Simulation summary

[r2SCAN+rVV10] C₄H₉NaO₇ (P1̄): energy of formation = -1.0 eV per atom
[r2SCAN+rVV10] Cs₂TlCuBr₄ (Cmcm): energy above hull = 123 meV/atom, cohesive energy = 2.99 eV/atom, density = 3.86 g/cm³, formation energy with spin-orbit coupling = -1.219 eV/atom
[r2SCAN] YHfPd₄Al₂ (P6̄m2): electrons per atom (filled shells, Y 4d) = 1.9, band centre from the Fermi level (filled shells, Y 4d) = -2.43 eV, electrons per atom (filled shells, Hf 5d) = 2.7, band centre from the Fermi level (filled shells, Hf 5d) = -2.73 eV, electrons per atom (filled shells, Pd 4d) = 9.3, band centre from the Fermi level (filled shells, Pd 4d) = -3.75 eV
[r2SCAN+rVV10] CsHgRuCl6 (P312): electron density of states mass = 6.1 m_e, effective density of conduction states at 300 K = 3.8e+20 per cm³, distance to the next conduction band of its spin = 1.54 eV, hole mass = 12 m_e, hole density of states mass = 11 m_e, effective density of valence states at 300 K = 8.6e+20 per cm³
[r2SCAN+rVV10] ordered Cs₀.₇₅Rb₀.₂₅Br (Cmmm): nearest neighbours (Rb–Br) = 3.49 Å, nearest neighbours (Cs–Br) = 3.57 Å
[r2SCAN+rVV10] Na2Pa2PuSe6 (C2/m): site moments (Pa) = 1.11 μB, site moments (Pu) = 5.12 μB
[r2SCAN] K₂TcN₃ (Cmcm): volume = 20 Å³ per atom
[r2SCAN] Sr₅Pb₃ (I4/mcm): reflectance (450 nm) = 53 %, reflectance (550 nm) = 55 %, reflectance (633 nm) = 54 %, reflectance (650 nm) = 53 %
[r2SCAN] SrAgSn₂ (Cmcm): mean Bader basin volume (Sr) = 21.3 Å³, mean Bader basin volume (Ag) = 25.1 Å³, mean Bader basin volume (Sn) = 32.6 Å³
[r2SCAN] BaMnRuP₂ (I4̄m2): energy of formation = -1.0 eV per atom
[r2SCAN] Ca₁₂Cu₆Al (Im3̄): colour CIELAB (L*) = 85, colour CIELAB (a*) = -6, colour CIELAB (b*) = 12, colour CIELAB (C*) = 14
[r2SCAN+U] yttrium chromite (Pnma): electrons per atom (filled shells, Y 4d) = 1.2, band centre from the valence band top (filled shells, Y 4d) = -3.75 eV, electrons per atom (filled shells, Cr 3d) = 4.1, band centre from the valence band top (filled shells, Cr 3d) = -2.29 eV, electrons per atom (filled shells, O 2p) = 5.0, band centre from the valence band top (filled shells, O 2p) = -3.27 eV